First-principles data

| Formula | Case | Theory | Remark | Trap energy above the valence band of 1L WS2, +1/-1 transition [eV] |
|---|---|---|---|---|
| near-interface hydrogen interstitial in a-HfO2/ML-WS2 | monolayer WS2, 0.4 Å from interface 1, O CN = 1 at q = +1, Hf CN = 1 at q = -1 | r2SCAN+rVV10 | one site in one model; one charge is only metastable; its depth differs with its charge; the same calculation in HSE06 missed its lab check | 1.90 |